[r²SCAN] TiTa₃V₈ [P3m1]: bare plasma frequency ω_pl = 2.36 eV, root-mean-square Fermi velocity = 1.59 ×10⁵ m/s, ρ_0λ product = 15.4 ×10⁻¹⁶ Ω m², lowest Drude plasma frequency = 2.15 eV, largest principal plasma frequency = 2.46 eV, resistivity–mean free path product along the best axis = 13.9 ×10⁻¹⁶ Ω m²
[r²SCAN] ZrTi₂Co [Pnma]: bare conduction-electron plasma energy E_p = 2.07 eV, minimum unscreened ħω_p over polarizations = 1.60 eV, energy of the lowest plasmon mode = 15.98 eV, solar energy absorption of an opaque layer = 41 %, VLT (10 nm film) = 16 %, hyperbolic bandwidth = 0.00 eV
[r2SCAN + spin-orbit coupling] Hf3ZrSe8 [R-3m]: energy separation between the VBM and the split-off band = 0.51 eV, VB spin splitting = 0.00 meV, k-linear spin-splitting coefficient of the valence band = 0.00 eV Å, conduction-band spin splitting = 0.00 meV, spin-splitting coefficient α_CB = 0.00 eV Å
[r²SCAN] MnAl₂ [Cmmm]: interband contribution to ε_2 at 0.5 eV = 44, interband contribution to ε_2 at 0.75 eV = 49, interband contribution to ε_2 at 1 eV = 42, interband contribution to ε_2 at 1.25 eV = 37, interband contribution to ε_2 at 1.5 eV = 36, interband contribution to ε_2 at 2 eV = 31
[r²SCAN] CaPd4In2Sn [R-3m]: N(E_F) with SOC = 0.34 per eV per atom
[r2SCAN shifted to the HSE06 gap] CaSn(PO₄)₂ [P-3]: refractive index at 589 nm (E ⊥ c) = 1.69, n_c(589 nm) = 1.74
[r²SCAN] V₃Mo₈ [C2/m] (remark: metallic, and in good metals electrons carry most of the heat): B/G = 2.37, longitudinal sound velocity v_L = 6.53 km/s, v_t = 3.39 km/s, Debye sound velocity v_D = 3.79 km/s, T_D = 459 K, minimum lattice thermal conductivity = 1.2 W m⁻¹ K⁻¹
[r²SCAN] BiP₅O₁₄ [Pnma]: electric field gradient V_zz at Bi = 14.0 ×10²¹ V/m², asymmetry parameter η of the Bi EFG tensor = 0.15, magnitude of C_Q(Bi) = 143 MHz, highest zero-field quadrupole resonance frequency of the Bi nuclei = 23.8 MHz
[r²SCAN] Hf₄InAlN₂ [P-6m2]: bare conduction-electron plasma energy E_p = 3.94 eV, minimum unscreened ħω_p over polarizations = 2.77 eV, energy of the lowest plasmon mode = 14.75 eV, solar energy absorption of an opaque layer = 46 %, VLT (10 nm film) = 23 %, hyperbolic bandwidth = 0.00 eV
[r²SCAN] MnNi₆Rh₂ [C2/m]: avg. Bader charge (Mn) = 0.77 e, avg. Bader charge (Ni) = 0.02 e, avg. Bader charge (Rh) = -0.43 e
[r2SCAN+U] Ni₂CoSbO₆ [P1]: m_h at 4° to [100] = 3.3 m_0, hole mass 18° off the (010) normal = 8.7 m_0, out-of-plane hole effective mass (⊥ ab) = 24 m_0
[r²SCAN] Zr₄Nb₂Ge₃C₃ [C2/c]: average volume per atom = 15.7 A^3/atom
[r2SCAN+rVV10] Ce₄RuAt₅ [C2/m]: density = 7.31 g cm⁻³
[r²SCAN] Rh₃In₂Sn [P-3m1]: avg. Bader charge (Rh) = -0.69 e, avg. Bader charge (In) = 0.70 e, avg. Bader charge (Sn) = 0.66 e
[HSE06] Cs₂LiCeF₆ [Fm-3m]: theoretical band gap = 5.09 eV
[r²SCAN] Ti₅Mn₄Rh [P4/mmm]: n(Ti 3d) per atom summed over filled states = 2.9, mean energy of the filled titanium 3d states measured from the Fermi level = -1.85 eV, n(Mn 3d) per atom summed over filled states = 5.9, mean energy of the filled manganese 3d states measured from the Fermi level = -1.69 eV, n(Rh 4d) per atom summed over filled states = 8.3, mean energy of the filled rhodium 4d states measured from the Fermi level = -3.37 eV
[r2SCAN+rVV10] ScTeSe [Cmcm]: interband contribution to ε_2 at 0.5 eV = 2.7, interband contribution to ε_2 at 0.75 eV = 1.1, interband contribution to ε_2 at 1 eV = 1.5, interband contribution to ε_2 at 1.25 eV = 2.1, interband contribution to ε_2 at 1.5 eV = 3.1, interband contribution to ε_2 at 2 eV = 8.2
[r2SCAN+rVV10] Cs5H3Br2 [C2/m]: average volume per atom = 37.7 A^3/atom
[r2SCAN+rVV10] Cs₂Li₂NpTe₄ [C2/m]: average Bader volume per Cs atom = 39.9 Å^3, average Bader volume per Li atom = 4.0 Å^3, average Bader volume per Np atom = 22.6 Å^3, average Bader volume per Te atom = 51.5 Å^3
[r²SCAN] Ti₃Ga₅ [Pmmm]: K_0 = 118 GPa
[r²SCAN] NiRh₂Al₄ [R-3m]: single-crystal elastic constant C11 = 290 GPa, single-crystal elastic constant C12 = 114 GPa, single-crystal elastic constant C13 = 107 GPa, single-crystal elastic constant C33 = 264 GPa, single-crystal elastic constant C44 = 77.1 GPa, single-crystal elastic constant C14 = 1.1 GPa
[r2SCAN shifted to the HSE06 gap] SrY₂TiN₄ [Cmcm]: long-wavelength index of refraction = 2.53, optical dielectric constant = 6.40, index of refraction at 589 nm = 2.72, long-wavelength Δn = 0.062, optical birefringence at 589 nm = 0.067, absorption threshold for vertical transitions at α = 1 μm⁻¹ = 2.78 eV
[r²SCAN] HfTa₄B₆ [Cmmm]: formation energy = -0.92 eV/atom
[r²SCAN] LaPdPtGe₂ [P4/nmm]: avg. Bader charge (La) = 1.64 e, avg. Bader charge (Pd) = -0.62 e, avg. Bader charge (Pt) = -1.28 e, avg. Bader charge (Ge) = 0.13 e
[r²SCAN] Ca₂Pt₃Ga₄Ge [P-4m2]: electric field gradient V_zz at Ca = 1.57 ×10²¹ V/m², asymmetry parameter η of the Ca EFG tensor = 0.40, magnitude of C_Q(Ca) = 1.55 MHz, highest zero-field quadrupole resonance frequency of the Ca nuclei = 0.327 MHz, electric field gradient V_zz at Ge = -10.7 ×10²¹ V/m², asymmetry parameter η of the Ge EFG tensor = 0.00
[r²SCAN] Y₂NiIr₃Ga₄ [P-4m2]: bare conduction-electron plasma energy E_p = 4.23 eV, minimum unscreened ħω_p over polarizations = 3.34 eV, energy of the lowest plasmon mode = 15.06 eV, quasi-static Q_LSPR (−ε_1/ε_2) at 633 nm = 0.15, solar energy absorption of an opaque layer = 39 %, VLT (10 nm film) = 25 %
[r²SCAN] Y₃Mg₂Ni₂ [Cmmm]: formation energy = -0.27 eV/atom
[r2SCAN+rVV10] C₂₆H₃₀Cl₂F₂N₄O₂Pd [P-1]: K_0 = 13 GPa
[r2SCAN+rVV10] K4Np3PuSe8 [R-3m]: E_hull = 0.0 meV/atom, crystal binding energy relative to isolated atoms = 4.56 eV/atom, density = 5.99 g cm⁻³
[r²SCAN] Ru₂GaB [Cmcm]: n(B 2p) per atom summed over filled states = 2.3, mean energy of the filled boron 2p states measured from the Fermi level = -4.46 eV
[r2SCAN shifted to the HSE06 gap] SrEuCl₂F₂ [P4mm]: absorption threshold for vertical transitions at α = 1 μm⁻¹ = 3.60 eV, theoretical absorption onset relative to the band gap = 0.24 eV, absorption threshold for vertical transitions at α = 10 μm⁻¹ = 4.64 eV, direct absorption coefficient at 589 nm = 0.00 per μm, photovoltaic efficiency limit of a 0.5 μm film from direct optical transitions = 1.0 %
[r²SCAN] MgIr₂Ga [P4/mmm]: bare conduction-electron plasma energy E_p = 6.85 eV, minimum unscreened ħω_p over polarizations = 6.61 eV, energy of the lowest plasmon mode = 19.64 eV, solar energy absorption of an opaque layer = 39 %, VLT (10 nm film) = 31 %, hyperbolic bandwidth = 0.00 eV